DFT results

Cd substituting for Cu in BaLaCuS3 (Pnma) (1 in 8) was studied in optPBE-vdW (remark: doubtful: it includes the strain energy of another functional's geometry), where its substitution energy equals 1.2 eV.
Within DFT (PBEsol), trigonal FeZn5Mg2Se4Te4 (P3m1) (intermediate defect pair) (remark: doubtful: the cells may differ in a second way, such as a distortion that only some of them made, so their differences needn't come from the stated change) is found to have an energy change ΔE on forming the pair from isolated defects of -0.002 eV.
Within DFT (PBEsol), the (001) surface of stishovite (SiO2) (P42/mnm) (9.4 Å film) is found to have a specific surface energy of 2.9 J/m^2. In experiments on SiO2 (amorphous), the mean surface energy is 0.27 J/m² (surface enthalpy).
tetragonal ZnBeGe2As4 (I-4) was studied in DFT (PBEsol), where its E_form equals -0.1 eV/atom.
Ni3Cd4 (I4/mmm) was studied in PET-OMat-S (machine-learned potential), where its average volume per atom equals 16 A^3/atom.
tetragonal ZnCu2Cl4 (I-42m) was studied in r2SCAN meta-GGA, where its average volume per atom equals 22 A^3/atom.
A 2D form of AlGeTe3 was studied in r2SCAN meta-GGA, where its VBM depth below vacuum equals 5.6 eV.
Within HSE06 hybrid DFT, indium-site tellurium in 3R-copper indium oxide (on 1 of 7 sublattice sites) is found to have a calculated max. energy gap near EF of 2.070 eV and a calculated ε(lowest unoccupied) − ε(highest occupied) of 0.000 eV.
rhombohedral RuAg (R-3m) was studied in vdW-DF3-opt1, where its D(E) averaged from about 0.2 eV below to about 0.2 eV above EF equals 1.355 states/eV per atom and its average Fermi velocity equals 3.607 10⁵ m/s.
Within HSE06 hybrid DFT, a neutral chlorine vacancy defect (site 2 of 2) in rhombohedral Tl2YRbCl6 (R3) (cell size N_atoms = 30) is found to have a calculated max. energy gap near EF of 3.865 eV, a calculated ε(lowest unoccupied) − ε(highest occupied) of 0.615 eV, a total spin moment per cell of 1 μB and a highest spin magnetic moment among all atomic sites of 0.210 μB.
Within HSE06 hybrid DFT, the (010) surface of Ca3Co4Ga2 (C2/m) (4.1 Å film) (remark: doubtful: it includes the strain energy of another functional's geometry) is found to have a specific surface energy of 0.8 J/m^2.
A (110)-oriented surface of orthorhombic Zn3PtCa (Cmcm) (15.4 Å thick film) was studied in DFT (PBEsol), where its specific surface energy equals 1.1 J/m^2.
Within HSE06+D3, a 2D form of monoclinic GaIn5Se3S3 (Cm) (layer number N = 1) is found to have a calculated lowest direct band-gap energy E_dir of 2.558 eV.
Within vdW-DF3-opt1, a (110)-oriented surface of tetragonal Cu5Rh (P4/mmm) (7.3 Å thick film) (remark: doubtful) is found to have a D(E) averaged from about 0.2 eV below to about 0.2 eV above EF of 0.851 states/eV per atom.
Within DFT (PBEsol), trigonal CuCo2Ti3 (P-3m1) is found to have a softest optical mode frequency at q = 0 (negative if unstable) of 64.22 cm^-1.
A (100)-oriented surface of tetragonal GaSrN (P4/nmm) (3.8 Å thick film) was studied in HSEsol (remark: doubtful: this k-mesh is coarse for a metal), where its VBM depth below vacuum equals 2.8 eV.
monoclinic Sn3TaS2Se6 (P2/m) was studied in HSE12s, where its D(E) averaged from about 0.4 eV below to about 0.4 eV above EF equals 0.140 states/eV per atom.
Within r2SCAN meta-GGA, a (001)-oriented surface of tetragonal TiHf2O6 (P4_2/mnm) (9.4 Å thick film) is found to have a specific surface energy of 2.0 J/m^2.
Within DFT (PBEsol), a (100)-oriented surface of monoclinic YHOSe (P2_1/m) (20.6 Å thick film) is found to have an EA of 3.1 eV.
A (10-10)-oriented surface of hexagonal Sn3AuCa3Ge2 (P-62m) (13.0 Å thick film) was studied in HSE06 hybrid DFT, where its WF equals 3.1 eV.
Tungsten-site zirconium in tetragonal Rh2WMg (P4/mmm) (on 1 of 8 sublattice sites) was studied in N12, where its D(E) averaged from about 0.4 eV below to about 0.4 eV above EF equals 0.598 states/eV per atom.
A (110)-oriented surface of orthorhombic ordered Cd0.5Zn0.5S0.5Se0.5 (Pmn2_1) (14.0 Å thick film) was studied in PET-OMAD-S (machine-learned potential), where its specific surface energy equals 0.4 J/m^2.
Within HSE06 hybrid DFT, tetragonal Al2CuZr (P4/mmm) is found to have a D(E) averaged from about 0.4 eV below to about 0.4 eV above EF of 0.302 states/eV per atom.
The (101) surface of ScNi2Cu4 (I4/mmm) (7.4 Å film) was studied in r2SCAN meta-GGA, where its specific surface energy equals 1.9 J/m^2.